DFT results

Au1 K1 Na2 O2 (No. 58)
functional: r²SCAN+rVV10
D_calc: 4.98 g/cm³
energy relative to competing phases: -15 meV per atom
cohesive energy per atom: 3.33 eV per atom

P4O6F6 (R3)
functional: r²SCAN+D4
D_calc: 1.69 g/cm³
energy relative to competing phases: 54 meV per atom

As4 Ga3 Mn1 (No. 121)
functional: GGA-PBE
D_calc: 4.96 g/cm³
energy relative to competing phases: 135 meV per atom
cohesive energy per atom: 3.15 eV per atom
DOS(E_F): 0.28 per eV per atom

H2 Mn5 O10 (No. 8)
functional: r²SCAN+U
D_calc: 4.79 g/cm³
energy relative to competing phases: 3 meV per atom

Na2 Pt3 S4 (No. 69)
functional: r2SCAN meta-GGA
D_calc: 6.65 g/cm³
energy relative to competing phases: 132 meV per atom
cohesive energy per atom: 4.13 eV per atom

Ag3 Ga2 Mg1 (No. 71), spin-restricted
functional: r2SCAN meta-GGA
D_calc: 7.83 g/cm³
cohesive energy per atom: 2.70 eV per atom
DOS(E_F): 0.28 per eV per atom

Co1 Cu1 Ni1 Pt3 (No. 174)
functional: r2SCAN meta-GGA
D_calc: 15.59 g/cm³
energy relative to competing phases: 108 meV per atom
cohesive energy per atom: 5.10 eV per atom
DOS(E_F): 0.77 per eV per atom

Co2Pt5Sn (P4/mmm)
functional: GGA-PBE
D_calc: 16.54 g/cm³
energy relative to competing phases: 34 meV per atom
cohesive energy per atom: 5.31 eV per atom
DOS(E_F): 0.72 per eV per atom